First-principles data

gas-phase dissociative ionization e⁻ + GaH2(NMe3) → GaH2 + NMe3⁺ + 2 e⁻; PBE0-D3(BJ)//ωB97X-D3(BJ) (remark: not checked against measurements); reaction threshold energy from thermochemistry at 0 K: 8.47 eV
electron-impact fragmentation of ZrF(NH2) gas into the positive ion ZrF⁺ and the negative ion NH2⁻; r2SCAN-D4//ωB97X-D3(BJ) (remark: not checked against measurements; a ground state's spin is unsure); reaction threshold energy from thermochemistry at 0 K: 10.43 eV
electron-induced loss of a singly charged oxygen cation from gas-phase TaOF2 leaving neutral TaF2 and 2 free electrons; B2GP-PLYP-D3(BJ)//ωB97X-D3(BJ) (remark: not checked against measurements; a ground state's spin is unsure); reaction threshold energy from thermochemistry at 0 K: 21.79 eV
the gas-phase dissociative electron attachment e⁻ + RuMeCl → RuCl⁻ + CH3; ωB97M-V//ωB97X-D3(BJ) (remark: not checked against measurements; a ground state's spin is unsure); reaction threshold energy from thermochemistry at 0 K: 0.82 eV
gas-phase dissociative ionization e⁻ + TaF5(OMe2) → TaF4(OMe2) + F⁺ + 2 e⁻; r2SCAN-D4//ωB97X-D3(BJ) (remark: not checked against measurements); reaction threshold energy from thermochemistry at 0 K: 23.94 eV
gas-phase reaction e + InCl2(PH3) → PH3⁺ + InCl2 + 2e; r2SCAN-D4//ωB97X-D3(BJ) (remark: not checked against measurements); reaction threshold energy from thermochemistry at 0 K: 10.15 eV
gas-phase dissociative ionization e⁻ + GaMe(NMe2)2 → Ga(NMe2)2⁺ + CH3 + 2 e⁻; B2GP-PLYP-D3(BJ)//ωB97X-D3(BJ) (remark: not checked against measurements); reaction threshold energy from thermochemistry at 0 K: 9.37 eV
the gas-phase ion-pair formation e⁻ + CF3CHFCHF2 → CHF2CHCF3⁺ (rearranged) + F⁻ + e⁻, parent molecule: 1,1,1,2,3,3-hexafluoropropane; r2SCAN-D4//ωB97X-D3(BJ) (remark: not checked against measurements); reaction threshold energy from thermochemistry at 0 K: 10.35 eV
gas-phase ion-pair formation e⁻ + GaMe(OMe)2 → GaMe(OMe)⁺ + OCH3⁻ + e⁻; B2GP-PLYP-D3(BJ)//ωB97X-D3(BJ) (remark: not checked against measurements); reaction threshold energy from thermochemistry at 0 K: 8.92 eV
the gas-phase ion-pair formation e⁻ + AlCl(SH) → Al(SH)⁺ + Cl⁻ + e⁻; CCSD(T)//ωB97X-D3(BJ) (remark: not checked against measurements); reaction threshold energy from thermochemistry at 0 K: 8.34 eV
gas-phase dissociative electron attachment e⁻ + CF3CH2CHF2 → CHF2CH2⁻ (as loosely held pieces) + CF3, parent molecule: 1,1,1,3,3-pentafluoropropane; CCSD(T)//ωB97X-D3(BJ) (remark: not checked against measurements); reaction threshold energy from thermochemistry at 0 K: 2.35 eV
electron-impact fragmentation of Pd(O2CH)2 gas into the positive ion Pd(O2CH)⁺ and the negative ion O2CH⁻; B2GP-PLYP-D3(BJ)//ωB97X-D3(BJ) (remark: not checked against measurements; spin-contaminated); reaction threshold energy from thermochemistry at 0 K: 9.05 eV
process e⁻ + HN3 → N2H⁻ + N (DEA, gas phase, product anion as loosely associated fragments), parent molecule: hydrazoic acid; B2GP-PLYP-D3(BJ)//ωB97X-D3(BJ) (remark: not checked against measurements); reaction threshold energy from thermochemistry at 0 K: 3.48 eV
the gas-phase dissociative electron attachment e⁻ + MoCp(NO) → MoCp⁻ + NO; r2SCAN-D4//ωB97X-D3(BJ) (remark: not checked against measurements; a ground state's spin is unsure); reaction threshold energy from thermochemistry at 0 K: 2.71 eV
electron-induced loss of a singly charged oxygen cation from gas-phase HfOI2 leaving neutral HfI2 and 2 free electrons; ωB97M-V//ωB97X-D3(BJ) (remark: not checked against measurements; spin-contaminated); reaction threshold energy from thermochemistry at 0 K: 21.11 eV
electron-induced loss of a singly charged hydrogen cation from gas-phase CF3CH2CF3 leaving neutral CF3CHCF3 and 2 free electrons, parent molecule: 1,1,1,3,3,3-hexafluoropropane; PBE0-D3(BJ)//ωB97X-D3(BJ); reaction threshold energy from thermochemistry at 0 K: 17.95 eV
gas-phase dissociative electron attachment e⁻ + TeH(NHMe) → Te(NHMe)⁻ + H; B2GP-PLYP-D3(BJ)//ωB97X-D3(BJ) (remark: not checked against measurements); reaction threshold energy from thermochemistry at 0 K: 0.95 eV
the gas-phase dissociative electron attachment e⁻ + GaH(NEtMe) → GaH⁻ + NEtMe; r2SCAN-D4//ωB97X-D3(BJ) (remark: not checked against measurements); reaction threshold energy from thermochemistry at 0 K: 1.38 eV
reaction GeF4(OH2)(g) + e⁻ → GeF4⁻(g) + H2O(g); PBE0-D3(BJ)//ωB97X-D3(BJ) (remark: not checked against measurements); reaction threshold energy from thermochemistry at 0 K: -1.22 eV
electron-induced loss of a singly charged fluorine cation from gas-phase SF4Br leaving neutral SF3Br and 2 free electrons; PBE0-D3(BJ)//ωB97X-D3(BJ) (remark: not checked against measurements; a species has a lower, rearranged form; the neutral has a lower form); reaction threshold energy from thermochemistry at 0 K: 19.01 eV
gas-phase ion-pair dissociation e⁻ + TiI2 → TiI⁺ + I⁻ + e⁻; B2GP-PLYP-D3(BJ)//ωB97X-D3(BJ) (remark: not checked against measurements); reaction threshold energy from thermochemistry at 0 K: 7.55 eV
gas-phase dissociative ionization e⁻ + GaMeF2 → GaF2 + CH3⁺ + 2 e⁻; ωB97M-V//ωB97X-D3(BJ) (remark: not checked against measurements); reaction threshold energy from thermochemistry at 0 K: 13.05 eV
the gas-phase dissociative ionization e⁻ + ZnEt(OiPr) → Zn(OiPr)⁺ + C2H5 + 2 e⁻; B2GP-PLYP-D3(BJ)//ωB97X-D3(BJ) (remark: not checked against measurements); reaction threshold energy from thermochemistry at 0 K: 10.95 eV
the gas-phase dissociative ionization e⁻ + GaMe2F → GaMeF + CH3⁺ + 2 e⁻; ωB97M-V//ωB97X-D3(BJ) (remark: not checked against measurements); reaction threshold energy from thermochemistry at 0 K: 12.94 eV
gas-phase dissociative ionization e⁻ + AlMe2 → AlMe + CH3⁺ + 2 e⁻; PBE0-D3(BJ)//ωB97X-D3(BJ) (remark: not checked against measurements); reaction threshold energy from thermochemistry at 0 K: 11.97 eV
the gas-phase dissociative electron attachment e⁻ + Nb(NtBu)F → NbF⁻ + NtBu; r2SCAN-D4//ωB97X-D3(BJ) (remark: not checked against measurements; a ground state's spin is unsure); reaction threshold energy from thermochemistry at 0 K: 4.55 eV
the gas-phase dissociative ionization e⁻ + BH2(OSiMe3) → BH2⁺ + OSiMe3 + 2 e⁻; CCSD(T)//ωB97X-D3(BJ) (remark: not checked against measurements); reaction threshold energy from thermochemistry at 0 K: 14.80 eV
gas-phase dissociative electron attachment e⁻ + Si(NMe2)3(NEtMe) → Si(NMe2)2(NEtMe)⁻ + NMe2; PBE0-D3(BJ)//ωB97X-D3(BJ) (remark: not checked against measurements); reaction threshold energy from thermochemistry at 0 K: 3.08 eV
gas-phase reaction e + AgCl(NH3) → NH3⁺ + AgCl + 2e; ωB97M-V//ωB97X-D3(BJ) (remark: not checked against measurements); reaction threshold energy from thermochemistry at 0 K: 11.32 eV
gas-phase dissociative electron attachment e⁻ + Sn(CH2SiMe3)Cl3 → SnCl3 + CH2SiMe3⁻; ωB97M-V//ωB97X-D3(BJ) (remark: not checked against measurements); reaction threshold energy from thermochemistry at 0 K: 2.16 eV
SnH2(SH)⁺ + H + 2e⁻ channel in electron ionization of gaseous SnH3(SH); ωB97M-V//ωB97X-D3(BJ) (remark: not checked against measurements); reaction threshold energy from thermochemistry at 0 K: 10.37 eV
the gas-phase dissociative electron attachment e⁻ + ZnMe2(SMe2) → ZnMe(SMe2) + CH3⁻; r2SCAN-D4//ωB97X-D3(BJ) (remark: not checked against measurements); reaction threshold energy from thermochemistry at 0 K: 3.05 eV